Simulation summary

formula	space group	functional	result
LaY2Cu6	P6/mmm	r²SCAN	real part of the dielectric constant at a wavelength of 633 nm -14; imaginary permittivity ε″ at 633 nm 7.7
BiSF	P3m1	r²SCAN+rVV10	calculated Eg (direct) 1.85 eV; bandgap calculated with spin–orbit coupling (SOC) 1.19 eV
LiICl6	C2/m	r²SCAN+rVV10	I–Cl nearest-neighbor distance 2.47 Å; Li–Cl nearest-neighbor distance 2.49 Å
RbCaZnI5	C2/c	r²SCAN+rVV10	mean atomic volume 42.2 A^3/atom
Nb2Ni3B2	Cmmm	r²SCAN	principal EFG component Vzz at the Nb site -2.84 ×10²¹ V/m²; asymmetry parameter η of the Nb EFG tensor 0.62; absolute value of eQV_zz/h at the niobium nucleus 22.0 MHz; highest NQR transition frequency for Nb 3.55 MHz; principal EFG component Vzz at the B site 0.11 ×10²¹ V/m²; asymmetry parameter η of the B EFG tensor 0.59
YCdInCl6	P-31c	r²SCAN+rVV10	mean atomic volume 30.0 A^3/atom
CeIn2	Imma	r²SCAN	electron occupation of the 5p subshell per indium atom 2.1; centre of gravity of the occupied In 5p states with respect to the Fermi energy -2.49 eV
YMnNi4	Cmmm	r²SCAN	shortest Ni–Ni distance 2.43 Å; Mn–Ni nearest-neighbor distance 2.45 Å; Y–Ni nearest-neighbor distance 2.77 Å